DFT results

We ran WC on spinel Mn2TiO4 (Fd-3m) (remark: not the ground state; doubtful: it includes the strain energy of another functional's geometry) and found that its ΔH$_f$ is -2.22 eV per atom. When Mn2TiO4 (tetragonal, P4122) is measured, the formation enthalpy is -2.5911 eV/atom (298 K).

When MgPdZn (Imma) is calculated with PBEsol, the ΔH$_f$ is -0.53 eV per atom.

When RbBiO$_2$ (R$\bar{3}$m) is calculated with PBE, the ΔH$_f$ is -1.23 eV per atom.

When ZrP$_2$ (P6/mmm) is calculated with LDA, the ΔH$_f$ is -0.47 eV per atom.

We ran SevenNet-0 (machine-learned potential) on CsRbOs$_4$O$_{12}$ (I$\bar{4}$m2) (remark: doubtful) and found that its ΔH$_f$ is -1.24 eV per atom.

We ran PBE on Sr2NdIn (Fm-3m) and found that its ΔH$_f$ is -0.04 eV per atom.

We ran SevenNet-l3i5 (machine-learned potential) on CdCuAl$_4$O$_8$ (F$\bar{4}$3m) and found that its ΔH$_f$ is -2.34 eV per atom.

We ran PET-OMat-S (machine-learned potential) on TiMo (Pm$\bar{3}$m) and found that its ΔH$_f$ is -0.03 eV per atom.